{"formula": "BaCaZn", "sg": "P4/nmm", "case": "(101) surface, 11.1 Å film", "xc": "DFT-PBEsol", "remark": "doubtful", "mean density of states in a window of roughly ±0.2 eV centred on E_F [states/eV per atom]": 1.115}
{"formula": "Mg₂Nb₂O₇ (010)", "sg": "C2/m, monoclinic", "case": "d_slab = 8.7 Å", "xc": "vdW-DF-C09", "IP [eV]": 6.95}
{"formula": "CuSnBiSe₃ (001)", "sg": "P2₁/m, monoclinic", "case": "d_slab = 8.8 Å", "xc": "hybrid DFT (HSE06)", "CBM depth below vacuum [eV]": 3.84}
{"formula": "Sr8Cu7Pd", "sg": "P-6m2", "case": "far pair", "xc": "BEEF-vdW", "remark": "doubtful: it includes the strain energy of another functional's geometry", "pairwise interaction energy ΔE_int (positive = repulsive) [eV]": 0.047}
{"formula": "Fe₄Pt₃Pd₂ (100)", "sg": "C2/m, monoclinic", "case": "d_slab = 8.0 Å", "xc": "vdW-DF-cx", "remark": "doubtful", "degree of spin polarisation around E_F [%]": -69.87}
{"formula": "Au4Ag4Sn", "sg": "I4/mmm", "xc": "DFT-PBEsol", "frequency of the lowest Γ-point optical mode (negative values denote imaginary frequencies) [cm⁻¹]": 53.48}
{"formula": "Sn₃SiO₈", "sg": "Immm, orthorhombic", "xc": "SevenNet-l3i5 (machine-learned potential)", "cell volume per atom [Å³/atom]": 11.4}
{"formula": "Cu₂CdI₄", "sg": "Fmm2, orthorhombic", "xc": "hybrid DFT (HSE06)", "m_e* [m_0]": 0.27}
{"formula": "Sc₄RuZnGa₂", "sg": "R-3m, rhombohedral", "case": "iridium substituting for ruthenium (Ir_Ru), substituted fraction x = 1/4", "xc": "DFT (LDA)", "remark": "doubtful: it includes the strain energy of another functional's geometry", "substitution energy E_sub [eV]": -0.67}
{"formula": "scheelite EuVO₄ (001)", "case": "d_slab = 8.5 Å", "xc": "DFT-PBEsol", "largest single-site spin moment (m_max) [Bohr magnetons]": 6.093}
{"formula": "Li2Ba2ZrS5", "sg": "C2/m", "case": "(010) surface, 4.0 Å film", "xc": "optB88-vdW", "theoretical min. direct gap [eV]": 2.511}
{"formula": "BeCdSSe (11-20)", "sg": "P3m1, trigonal", "case": "d_slab = 9.5 Å", "xc": "PBEsol+D3(BJ)", "remark": "doubtful: it includes the strain energy of another functional's geometry", "surface formation energy [J/m^2]": 0.47}
{"formula": "Mg₆Pt₈ZnCd", "sg": "Cmmm, orthorhombic", "xc": "HLE17", "mean density of states in a window of roughly ±0.4 eV centred on E_F [states/eV per atom]": 0.234}
{"formula": "V₄MoCr₃", "sg": "Pmmm, orthorhombic", "case": "neutral antisite chromium on the molybdenum sublattice (Cr_Mo), vs. pure elements, 32 atoms/cell", "xc": "revTPSS", "remark": "doubtful: it includes the strain energy of another functional's geometry", "E_form [eV]": 0.09}
{"formula": "NaH₂S₂O₄", "sg": "C2, monoclinic", "xc": "MGGAC", "theoretical largest gap near E_F [eV]": 4.872, "theoretical highest occupied to lowest unoccupied eigenvalue gap [eV]": 4.872}
{"formula": "Cs₂OsCl₆", "sg": "Fm-3m, cubic", "xc": "AM05", "magnetic moment per atom [μ_B/atom]": 0.22}
{"formula": "BaPbZr₂O₆", "sg": "R3, rhombohedral", "xc": "DFT (LDA)", "remark": "doubtful: it includes the strain energy of another functional's geometry", "excess enthalpy over a mechanical mixture of R-3 PbZrO₃ and R-3 BaZrO₃ [meV atom⁻¹]": -6.434}
{"formula": "Sr₃Au₄Cu₂", "sg": "C2/m, monoclinic", "xc": "PET-OMat-S (machine-learned potential)", "cell volume per atom [Å³/atom]": 25.0}
{"formula": "Pt₄Ni₃Pd₃Cu₂", "sg": "I4/mmm, tetragonal", "xc": "hybrid DFT (HSE06)", "mean density of states in a window of roughly ±0.4 eV centred on E_F [states/eV per atom]": 0.467, "degree of spin polarisation around E_F [%]": -23.58, "largest single-site spin moment (m_max) [Bohr magnetons]": 1.370}
{"formula": "ScOCl", "sg": "Pmmn, orthorhombic", "case": "atomically thin sheet, 1L", "xc": "HISS", "IP [eV]": 9.93}
{"formula": "SrAu4Sn", "sg": "F-43m", "case": "neutral Sn vacancy, 24-atom cell, from the pure elements", "xc": "MACE-MPA-0 (machine-learned potential)", "E_form [eV]": 0.30}
{"formula": "CaSn₂Te₃", "sg": "P-3m1, trigonal", "xc": "TASK", "reciprocal of the direction-averaged inverse hole effective mass [m_0]": 0.138}
{"formula": "Mg₄Y₅Zn (110)", "sg": "P4/mmm, tetragonal", "case": "d_slab = 10.3 Å", "xc": "hybrid DFT (HSE06)", "theoretical band gap [eV]": 0.00}
{"formula": "Sc5NiAg4", "sg": "P4/mmm", "xc": "hybrid DFT (HSE06)", "remark": "doubtful: it includes the strain energy of another functional's geometry", "formation energy per atom [eV atom⁻¹]": -0.31}
{"formula": "PtPdZn₄", "case": "slab model of the (100) surface, film thickness ~8 Å, plane indexed on the ordered lattice", "xc": "rVV10", "work function [eV]": 4.12}
{"formula": "HfAuAl", "sg": "F-43m", "case": "neutral Au-on-Al antisite, 48-atom cell, from the pure elements", "xc": "hybrid DFT (HSE06)", "remark": "doubtful: it includes the strain energy of another functional's geometry", "E_form [eV]": 1.85}
{"formula": "BaRh6Si4", "sg": "P-6m2", "xc": "DFT (r2SCAN)", "cell parameter a [Å]": 7.097, "c [Å]": 3.807}
{"formula": "Sr₂Pd₄Zn₅", "sg": "Fmmm, orthorhombic", "case": "neutral zinc vacancy (V_Zn) (site 2 of 3), vs. pure elements, 33 atoms/cell", "xc": "hybrid DFT (HSE06)", "remark": "doubtful: it includes the strain energy of another functional's geometry", "E_form [eV]": 1.24}
{"formula": "Ti₅TaIn₄ (110)", "sg": "P4/mmm, tetragonal", "case": "d_slab = 8.3 Å", "xc": "hybrid DFT (HSE06)", "remark": "doubtful: it includes the strain energy of another functional's geometry", "surface formation energy [J/m^2]": 1.65}
{"formula": "HfTiB4", "sg": "I-4m2", "case": "(100) surface, 9.5 Å film", "xc": "HSE03", "theoretical band gap [eV]": 0.00}
{"formula": "Zr₈Cu (001)", "sg": "I4/mmm, tetragonal", "case": "d_slab = 6.3 Å", "xc": "r²SCAN+D3(BJ)", "surface formation energy [J/m^2]": 1.80}
{"formula": "Ti₂WB₂", "sg": "P4/mbm, tetragonal", "xc": "DFT (LDA)", "mean density of states in a window of roughly ±0.2 eV centred on E_F [states/eV per atom]": 0.476}